Computed values

crystal; symmetry; method; total magnetic moment per atom [μB per atom]
monoclinic MnNaRbI4; P2_1/m, No. 11; r²SCAN+U+rVV10; 0.00
La7Co2Ag2; Imm2; DFT-r2SCAN; 0.00
tetragonal GaIr5V4; P4/mmm, No. 123; DFT-r2SCAN; 0.00
Sr2CaMnO6; Pm; r²SCAN+U; 0.10
monoclinic OsCuBaO5; C2/c, No. 15; r²SCAN+U; 0.00
monoclinic V4As3; C2/m, No. 12; DFT-r2SCAN; 0.00
monoclinic UPbNa2Se4; P2/m, No. 10; r²SCAN+rVV10; 0.00
triclinic RhCoSrO6; P1, No. 1; r²SCAN+U; 0.00
monoclinic PaLiNaSe3; P2_1/m, No. 11; r²SCAN+rVV10; 0.00
hexagonal Mn2Hf; P6_3/mmc, No. 194; DFT-r2SCAN; 0.00
orthorhombic GaVNb; Imma, No. 74; DFT-r2SCAN; 0.00
tetragonal TcCs3F7; P4/mbm, No. 127; DFT-r2SCAN; 0.27
Cr4Ni15Zn; P4/mmm; DFT-r2SCAN; 0.36
cubic AlIrCoTi; F-43m, No. 216; DFT-r2SCAN; 0.00
Cs3Ce3PaSe8; R-3m; r²SCAN+rVV10; 0.13
tetragonal RuMoV; P4/nmm, No. 129; DFT-r2SCAN; 0.00
orthorhombic Cr3B4; Immm, No. 71; DFT-r2SCAN; 0.00
tetragonal In2NbTi5; I4/mmm, No. 139; DFT-r2SCAN; 0.00
tetragonal RhSc2; I4/mcm, No. 140; DFT-r2SCAN; 0.10
tetragonal MnPaAsO; P4/nmm, No. 129; DFT-r2SCAN; 0.75
cubic Mn4P6ON12; I-43m, No. 217; DFT-r2SCAN; 0.00
monoclinic Cs2CuSe2O6; C2/m, No. 12; DFT-r2SCAN; 0.00
orthorhombic Pt2IrFe; Cmmm, No. 65; DFT-r2SCAN; 1.08
monoclinic CdNaF4; P2_1/c, No. 14; DFT-r2SCAN; 0.17
orthorhombic GaCo5Y5; Cmcm, No. 63; DFT-r2SCAN; 0.00
orthorhombic Al6Fe6Ti; Immm, No. 71; DFT-r2SCAN; 0.92
tetragonal V2KRb2F7; I4/mmm, No. 139; r²SCAN+U; 0.00
Sc3AgGa; Cmcm; DFT-r2SCAN; 0.30
orthorhombic GaYbCsS3; Cmcm, No. 63; r²SCAN+rVV10; 0.02
orthorhombic AuBa4Te3; Pmmm, No. 47; r²SCAN+rVV10; 0.10
ZnNiP2O7; P-1; r²SCAN+U; 0.00
monoclinic NiZnP4O12; C2/c, No. 15; r²SCAN+U; 0.00